DFT results

According to rev-vdW-DF2, a 2D slab of lead tin oxide PbSnO₂ (space group P2₁/m, no. 11) (2 ML) has a cleavage energy of 0.38 J/m².

At the rev-vdW-DF2 level, a 2D slab of CrSbS₃ (space group P3m1, no. 156) (3 ML) shows a cleavage energy of 0.33 J/m².

At the rVV10 level, a sheet of PbBr2 (space group P63mc) (2 layers) shows a cleavage energy of 0.24 J/m².

At the optB88-vdW level, a 2D slab of 1T-TiSe₂ (3 ML) shows a cleavage energy of 0.43 J/m².

According to DFT-LDA, a 2D slab of C (space group R-3m, no. 166) (4 ML) has a cleavage energy of 0.15 J/m².

At the PBEsol+D3(BJ) level, a 2D slab of bismuth indium telluride BiInTe₃ (space group C2/m, no. 12) (thickness 1 layer) (remark: doubtful: it includes the strain energy of another functional's geometry) shows a cleavage energy of 0.77 J/m².

According to PBE+D3(BJ), a 2D slab of monoclinic InSe (3 ML) has a cleavage energy of 0.53 J/m².

At the r2SCAN+D3(BJ) level, a 2D slab of ordered W₀.₅Mo₀.₅Se₂ (space group C2/m, no. 12) (3 ML) shows a cleavage energy of 0.47 J/m².